First-principles data

1. adsorbed HCHO on Rh(111): rev-vdW-DF2 minimum bond length from adsorbed-species carbon to surface rhodium 2.08 Å, minimum bond length from adsorbed-species oxygen to surface rhodium 2.14 Å, C-H bond length of the adsorbed species 1.10 Å, C-O bond length of the adsorbed species 1.39 Å